Computed values

[HSE06] Ga₆NP₂As₃ in C2, neutral As antisite on the P site (site 2 of 2), 36-atom cell, from the pure elements (remark: doubtful: it includes the strain energy of another functional's geometry): formation energy = 0.30 eV
[vdW-DF3-opt1] TaNbCo3Cu in R3m: density of states within about 0.4 eV of the Fermi level = 1.346 states/eV per atom